DFT results

Within HSE06-D3(BJ), the band of the symmetric Si-Cl stretch of Cl bonded to Si (one mode per cell) at the reacting site after the step O-SiMe3* + SiCl4 → O-SiCl3* + SiMe3Cl (earlier: SiMe3(NMe2) binds at O-H and loses NMe2 as HNMe2) on α-cristobalite SiO<sub>2</sub>(101) with a single-silanol density of 4.9 nm⁻² (in-plane cell area of 1.6 nm²) (remark: the product may have lower forms) is found to have a mean bond length ⟨r⟩ of the stretching bonds of 2.022 Å.